First-principles data

At the harmonic transition-state theory on rev-vdW-DF2 level, the elementary step IrF5* + AlH3F* → IrHF5* + AlH2F* on Al/Ir-terminated IrAl(110) (remark: this method missed its lab check on barriers; only an estimate, as no saddle converged) shows a base-10 logarithm of the per-site forward rate constant in s⁻¹ at 200 °C and unit coverages of 0.8, a base-10 logarithm of the per-site forward rate constant in s⁻¹ at 300 °C and unit coverages of 2.9 and a base-10 logarithm of the per-site forward rate constant in s⁻¹ at 400 °C and unit coverages of 4.3. At the harmonic transition-state theory on rev-vdW-DF2 level, MoO2Br* → MoOBr* + O* on Mo(110) (remark: this method missed its lab check on barriers; the saddle has no imaginary mode on a rigid slab; the saddle is mainly another motion than the bond's breaking) shows a 200 °C forward rate constant, log10(k/s⁻¹) of 8.6, a 300 °C forward rate constant, log10(k/s⁻¹) of 9.3, a 400 °C forward rate constant, log10(k/s⁻¹) of 9.7 and a log10 of the site-normalized backward rate constant in s⁻¹ at unit coverages, 300 °C of 3.7. At the harmonic transition-state theory on optB88-vdW//rev-vdW-DF2 level, SiH2N(CH3)2(ads) → N(CH3)2(ads) + SiH2(ads) on IrSi(011) with Si termination, axes b < a < c (remark: the same calculation in rev-vdW-DF2 missed its lab check on barriers) shows a 200 °C forward rate constant, log10(k/s⁻¹) of 8.1, a 300 °C forward rate constant, log10(k/s⁻¹) of 9.1, a 400 °C forward rate constant, log10(k/s⁻¹) of 9.7 and a log10 of the site-normalized backward rate constant in s⁻¹ at unit coverages, 300 °C of 10.1. According to harmonic transition-state theory on optB88-vdW//rev-vdW-DF2, TaNCl2_ad + H_ad → TaNCl_ad + HCl_ad on TaN(10-11) (ε phase, N-terminated) (remark: the same calculation in rev-vdW-DF2 missed its lab check on barriers; only an estimate, as no saddle converged; a reactant or product has no intact minimum) has a base-10 logarithm of the per-site forward rate constant in s⁻¹ at 200 °C and unit coverages of -31.3, a base-10 logarithm of the per-site forward rate constant in s⁻¹ at 300 °C and unit coverages of -23.6 and a base-10 logarithm of the per-site forward rate constant in s⁻¹ at 400 °C and unit coverages of -18.1. At the harmonic transition-state theory on optB88-vdW//rev-vdW-DF2 level, the surface reaction SiHI(a) → SiI(a) + H(a) on the Si termination of hexagonal MoSi2(10-11) (remark: the same calculation in rev-vdW-DF2 missed its lab check on barriers; the surface itself rearranges; no saddle was found on the path) shows a 200 °C forward rate constant, log10(k/s⁻¹) of 11.0, a 300 °C forward rate constant, log10(k/s⁻¹) of 11.4 and a 400 °C forward rate constant, log10(k/s⁻¹) of 11.8. According to harmonic transition-state theory on optB88-vdW//rev-vdW-DF2, the reaction Ni(tmeda)(C2H4)Cl* → Ni(tmeda)Cl* + C2H4* on Al/Ni-terminated NiAl(110) (tmeda: tetramethylethylenediamine) (remark: the same calculation in rev-vdW-DF2 missed its lab check on barriers; a bond is so stretched that an adsorbate may be little more than its pieces; only an estimate, as no saddle converged) has a 200 °C forward rate constant, log10(k/s⁻¹) of 13.0, a 300 °C forward rate constant, log10(k/s⁻¹) of 13.1 and a 400 °C forward rate constant, log10(k/s⁻¹) of 13.1. At the harmonic transition-state theory on RPBE//rev-vdW-DF2 level, the transfer of one hydrogen atom from adsorbed MoO2(NH3) to the Mo/N-terminated β-Mo2N(001) surface to leave adsorbed MoO2(NH2) shows a 200 °C forward rate constant, log10(k/s⁻¹) of -2.8, a 300 °C forward rate constant, log10(k/s⁻¹) of -0.3, a 400 °C forward rate constant, log10(k/s⁻¹) of 1.5 and a log10 of the site-normalized backward rate constant in s⁻¹ at unit coverages, 300 °C of -1.5. According to harmonic transition-state theory on optB88-vdW//rev-vdW-DF2, the reaction CH3CHCH* → CH3CCH* + H* on Al/Sc-terminated Al3Sc(111) (remark: the same calculation in rev-vdW-DF2 missed its lab check on barriers) has a 200 °C forward rate constant, log10(k/s⁻¹) of 8.4, a 300 °C forward rate constant, log10(k/s⁻¹) of 9.0, a 400 °C forward rate constant, log10(k/s⁻¹) of 9.5 and a log10 of the site-normalized backward rate constant in s⁻¹ at unit coverages, 300 °C of 5.8.